DFT results

ClPoY (Pmmn, No. 59) / r2SCAN+rVV10 / calculated density: 5.36 g/cm^3 / decomposition energy (negative if stable): 53 meV per atom / cohesive energy: 4.60 eV per atom
MnO4Sn (P21/c, No. 14) / r2SCAN+rVV10 / calculated density: 6.24 g/cm^3 / cohesive energy: 5.02 eV per atom
KMnP (P4/nmm, No. 129) / r2SCAN+rVV10 / calculated density: 3.11 g/cm^3 / decomposition energy (negative if stable): -137 meV per atom / cohesive energy: 3.34 eV per atom
LaZn2Al2 (I4/mmm) / PBE / calculated density: 5.36 g/cm^3 / decomposition energy (negative if stable): -78 meV per atom / cohesive energy: 3.12 eV per atom / D(E_F): 0.33 per eV per atom
half-Heusler LuPtSb / r2SCAN / calculated density: 11.93 g/cm^3 / decomposition energy (negative if stable): -217 meV per atom / cohesive energy: 5.50 eV per atom
FeGa12Y4 (Im-3m, No. 229) / PBE / calculated density: 6.50 g/cm^3 / decomposition energy (negative if stable): -2 meV per atom / cohesive energy: 3.66 eV per atom / D(E_F): 0.42 per eV per atom
F2O4Pb2Se (C2/c, No. 15) / r2SCAN / calculated density: 7.24 g/cm^3 / decomposition energy (negative if stable): -6 meV per atom / cohesive energy: 3.92 eV per atom
rock-salt EuS (Fm-3m) / PBE / calculated density: 6.10 g/cm^3 / decomposition energy (negative if stable): -478 meV per atom / cohesive energy: 4.68 eV per atom / D(E_F): 0.51 per eV per atom; vs measured: density 5.75 g/cm³ (cubic), cohesive energy 204.8 kcal/mol, or 4.44 eV per atom (298 K)
Rb2OsO4 (I4/mmm) / r2SCAN / calculated density: 6.51 g/cm^3 / decomposition energy (negative if stable): 90 meV per atom / cohesive energy: 4.45 eV per atom / D(E_F): 0.36 per eV per atom
trimolybdenum phosphide (Mo3P) (I-42m, No. 121) / r2SCAN / calculated density: 9.16 g/cm^3 / decomposition energy (negative if stable): -2 meV per atom / cohesive energy: 5.43 eV per atom / D(E_F): 0.70 per eV per atom; vs measured: density 9.07 g/cm³ (tetragonal)
Br8SnThZn (P222, No. 16) / optB86b-vdW / calculated density: 5.24 g/cm^3
MnFeScO4 (Imma) / r2SCAN / calculated density: 4.59 g/cm^3 / decomposition energy (negative if stable): 20 meV per atom / cohesive energy: 5.86 eV per atom